Calculated properties

We ran harmonic transition-state theory on optB88-vdW//rev-vdW-DF2 on the reaction Al(dmap)Cl2* → AlCl2* + dmap* on Al/Ni-terminated NiAl(110) (dmap: 1-dimethylamino-2-propoxide) (remark: the same calculation in rev-vdW-DF2 missed its lab check on barriers; DFT didn't follow the whole path) and found that its log10 of the backward rate constant in s⁻¹ (300 °C, per site at unit coverages) is 9.0 and its log10 of the reaction probability per collision from the gas (300 °C) is -0.2.
We ran harmonic transition-state theory on r2SCAN+rVV10//rev-vdW-DF2 on the elementary step CH2NH2* → CHNH2* + H* on Si-terminated MoSi2(10-11) (hexagonal phase) (remark: the same calculation in rev-vdW-DF2 missed its lab check on barriers) and found that its log10 of the backward rate constant in s⁻¹ (300 °C, per site at unit coverages) is 6.9.